First-principles data

r2SCAN+U gives the monoclinic Ge3 Ni2 O8(0 0 1) surface (C2/m) (terminated by half a layer of Ge over O) a γ_surf of 0.56 J m-2.
DFT-r2SCAN gives the (10-11) surface of Ba2MgIn6 (P-3m1) (ending in half a plane of Mg over 2 In) a γ_surf of 0.61 J m-2.
DFT-r2SCAN gives the triclinic lanthanum tungsten oxide La2W2O9(0 0 1) surface (P-1) (terminated by O over O and O) a γ_surf of 0.63 J m-2.
DFT-r2SCAN gives the (111) surface of HfNi2Pt (P4/mmm) (ending in HfNi2Pt over HfNi2Pt) a γ_surf of 2.06 J m-2.
DFT-r2SCAN gives the orthorhombic scandium indium selenide Sc2InSe4(0 2 3) surface (Cmcm) (terminated by half a layer of Se over Se and Se) a γ_surf of 0.36 J m-2.
DFT-r2SCAN gives the (0001) surface of AlB2-type MgB2 (P6/mmm) (ending in half a plane of Mg over 2 B) a γ_surf of 2.09 J m-2.
As measured, Tl (phase not stated) has a mean surface energy of 0.562 J/m² (545 K, in vacuum or argon). DFT-r2SCAN predicts that the α-thallium(10-11) surface (terminated by Tl over Tl) has a γ_surf of 0.43 J m-2.
r2SCAN+rVV10 predicts that the tetragonal cesium silver oxide CsAgO(0 0 1) surface (I4/mmm) (terminated by CsAgO over CsAgO) has a γ_surf of 0.32 J m-2.
r2SCAN+rVV10 predicts that the orthorhombic barium bismuth indium sulfide Ba2BiInS5(1 0 0) surface (Cmc2_1) (terminated by Ba2BiInS5 over Ba2BiInS5) has a γ_surf of 0.81 J m-2.
DFT-r2SCAN gives a (1 1 0)-oriented surface of tetragonal HfSiO4 (hafnium silicate) (I4_1/amd) (terminated by 2 O over HfSi) a γ_surf of 1.51 J m-2.
DFT-r2SCAN predicts that the wurtzite-derived magnesium germanium nitride(1 0 0) surface (terminated by N over MgGeN) has a γ_surf of 1.85 J m-2.
Experimentally, SiC (hexagonal, P63mc) has a mean surface energy of 3 J/m². DFT-r2SCAN gives a (10-10)-oriented surface of hexagonal SiC (silicon carbide) (P6_3mc) (terminated by SiC (out of Si5C5) over Si4C4 (out of Si5C5) and Si6C6) a γ_surf of 3.53 J m-2.
DFT-r2SCAN gives the orthorhombic iron aluminum silicide FeAlSi2(0 0 1) surface (Cmcm) (terminated by Si over FeAl) a γ_surf of 1.80 J m-2.
DFT-r2SCAN predicts that the orthorhombic yttrium molybdate(0 1 0) surface (Pbcn) (terminated by 2 O over 2 O, Mo and 2 Mo) has a γ_surf of 0.60 J m-2.
r2SCAN+U predicts that the (110) surface of Ba2MnSi2O7 (C2/c) (ending in O over O and BaSi) has a γ_surf of 0.70 J m-2.
r2SCAN+rVV10 gives the orthorhombic barium lanthanum telluride BaLa2Te4(1 3 0) surface (Cmcm) (terminated by BaTe over 2 Te) a γ_surf of 0.49 J m-2.